r²SCAN+rVV10 predicts that Ta9IrSb2 (space group I4/mmm, #139) has a volume of 17.8 Å³ per atom.